Calculated properties

Formula & Space group & Case & Theory & Remark & Result & lab value \\
\hline
Zr2FeNi6 & C2/m & (26-1) face & DFT (r2SCAN) & - & electron work function 3.96 eV & - \\
Sr8Bi4OF2 & I4/mmm & (001) face & DFT (r2SCAN) & - & E_surf 0.40 J/m^2 & - \\
FeNi6Ge & Fm-3m & - & DFT (r2SCAN) & - & formation enthalpy -0.16 eV/atom & - \\
L12 MnPd3 & Pm-3m & (100) face & DFT (r2SCAN) & - & E_surf 1.72 J/m^2 & - \\
Ti6Re5Sn & Immm & - & DFT (r2SCAN) & - & cell volume per atom 15.5 Å³ per atom & - \\
SrCu4Ag & Cmmm & - & Meep, on r2SCAN & - & WGP extinction ratio at 248 nm 13.0 dB; 248 nm transmittance as a wire-grid polarizer 37 % & - \\
Mn3GeC & I4/mcm & - & DFT (r2SCAN) & - & net magnetic moment μ 0.21 μ_B/atom & - \\
Al2Si2O7 & C2/m & - & hybrid DFT (HSE06) & - & computed Eg (direct) 7.35 eV; density 3.45 g cm⁻³; energy relative to competing phases 94 meV/atom & Al2Si2O7 (metakaolinite): density = 2.6 g/cm³ (298 K) \\
SrFeTeO6 & C2 & - & r2SCAN+U & - & shear modulus μ 45 GPa; E 117 GPa & - \\
Sc4RhZn & F-43m & - & DFT (r2SCAN) & - & net magnetic moment μ 0.00 μ_B/atom & - \\
Zr2CAs & P63/mmc & - & DFT (r2SCAN) & - & density 6.78 g cm⁻³; energy relative to competing phases 29 meV/atom; cohesive energy 6.60 eV/atom; density of states at the Fermi level 0.52 per eV per atom & - \\
SrTiGeO5 & P21/c & - & DFT (r2SCAN) & - & r2SCAN phonon thermal conductivity in the a direction at room temperature from Boltzmann transport theory 4.45 W m-1 K-1; phonon thermal conductivity along b at room temperature from r²SCAN Boltzmann transport calculations 3.73 W m-1 K-1; lattice contribution to the c-axis thermal conductivity at room temperature from Boltzmann transport theory at the r2SCAN level 3.27 W m-1 K-1; phonon MFP at 50% of cumulative κL at room temperature from the Boltzmann transport equation with r2SCAN 15.8 nm; mean κ_lat at room temperature with no phonon–isotope scattering (r2SCAN phonon BTE) 4.00 W m-1 K-1; 4ph scattering rate Γ_4ph normalised by the total rate for heat-carrying modes at room temperature (BTE with r2SCAN force constants) 6.9 % & - \\
NiBe2 & I4/mmm & - & DFT (r2SCAN) & - & formation enthalpy -0.32 eV/atom & - \\
A-type La2O3 & - & - & r2SCANh & - & formation enthalpy -3.71 eV/atom & formation enthalpy = -1793.7 kJ/mol (A-type, 298 K) \\
Nb5Si3B & P63/mcm & - & r2SCAN, for the best-conducting or the mean polarisation & above a zero of ε1 at 2.48 eV that is too damped to count & lowest plasmon energy ħω_p (highest-conductivity or averaged polarization) 21.49 eV & - \\
S & P3221 & - & DD-r2SCANH & - & energy by which the lowest direct gap exceeds the band gap with the DD-r2SCANH functional 0.19 eV & - \\
LaSnO & R-3m & temperature: 300 & Boltzmann equation in r2SCAN & - & BTE-calculated mean phonon thermal conductivity κph at room temperature using the r²SCAN functional 3.57 W m-1 K-1; lowest directional κL at room temperature (r2SCAN, phonon BTE) 3.42 W m-1 K-1; lattice thermal conductivity anisotropy ratio κ_max/κ_min at room temperature (BTE, r2SCAN) 1.13; mean fractional phonon linewidth ⟨Γ/ω⟩ at room temperature from r²SCAN 4.1 %; relative coherence contribution to the lattice thermal conductivity at room temperature (r2SCAN) 4.18 % & - \\
LiVO3 & R3c & - & DFT (r2SCAN) & - & bulk modulus B0 107 GPa & - \\
Sc2IrIn & Fm-3m & - & DFT (r2SCAN) & - & shear modulus μ 40 GPa; E 108 GPa & - \\
Sc2Fe3Ga & R-3m & - & DFT (r2SCAN) & - & density 5.96 g cm⁻³; energy relative to competing phases 22 meV/atom; cohesive energy 4.44 eV/atom; density of states at the Fermi level 0.61 per eV per atom & - \\
BiScO3 & R3c & - & hybrid DFT (HSE06) & - & computed Eg (direct) 4.49 eV; computed band gap including spin-orbit coupling 4.07 eV; density 7.19 g cm⁻³; energy relative to competing phases 37 meV/atom & - \\
MoTeSe & P-3m1 & - & HSE06+D3 & - & cell volume per atom 20.8 Å³ per atom & - \\
Li2CdSn & Fm-3m & - & DFT (r2SCAN) & - & density 5.46 g cm⁻³; energy relative to competing phases 40 meV/atom; density of states at the Fermi level 0.30 per eV per atom & - \\
BaCa2(CO3)2F2 & Cmcm & - & hybrid DFT (HSE06) & - & static εr 9.1 & - \\